Calculated properties

DFT-PBEsol predicts that a sheet of Al2SeS has a CBM depth below vacuum of 4.07 eV.
DFT-PBE gives a 2D sheet of PtSnTe4 a CBM depth below vacuum of 4.83 eV.
DFT-r2SCAN gives a 2D sheet of hafnium disulphide (+1.5% in-plane biaxial strain) a CBM depth below vacuum of 4.98 eV.
vdW-DF-C09 gives a sheet of Sn2ZnO3 (remark: doubtful: it relaxed to a cell whose proportions differ from the given one's by over 8%) a CBM depth below vacuum of 2.63 eV.
BLYP predicts that a sheet of YSb3Te6 (on the lattice of BiSb3Te6) (remark: doubtful) has a CBM depth below vacuum of 4.03 eV.
DFT-r2SCAN gives a 2D sheet of SnSr5O6 (remark: doubtful) a CBM depth below vacuum of 0.71 eV.
DFT (LDA) gives a 2D sheet of BiSbTe3 a CBM depth below vacuum of 3.87 eV.
DFT-r2SCAN predicts that a 2D sheet of copper tungsten sulfide (+4% in-plane biaxial strain) has a CBM depth below vacuum of 4.28 eV.
DFT-HSE06 predicts that a 2D sheet of ScTeCl (in-plane uniaxial ε = +1.2%, ⊥ shortest lattice translation) has a CBM depth below vacuum of 4.52 eV.
DFT-PBE gives a 2D sheet of CrTiCl6 a CBM depth below vacuum of 4.87 eV.
DFT-PBEsol predicts that a 2D sheet of MoW2S5Se (uniaxial Δa/a0 = +1%, with a the shortest lattice vector) (remark: doubtful) has a CBM depth below vacuum of 4.12 eV.
r2SCAN+D3(BJ) gives a 2D sheet of ordered InTe0.5Se0.5 (remark: doubtful) a CBM depth below vacuum of 3.90 eV.
PBE0@PBE gives a 2D sheet of BiSb5Se9 a CBM depth below vacuum of 4.60 eV.
HSE06@PBE predicts that a 2D sheet of gallium(II) sulfide (uniaxially strained in-plane by +1.6%, normal to a shortest lattice vector, remaining dimensions unchanged) has a CBM depth below vacuum of 3.62 eV.
rev-vdW-DF2 gives a 2D sheet of gallium(II) telluride a CBM depth below vacuum of 3.99 eV.
DFT-PBEsol gives a 2D sheet of SnGeBi4Te8 (uniaxial Δa/a0 = -1%, with a the shortest lattice vector) a CBM depth below vacuum of 4.28 eV.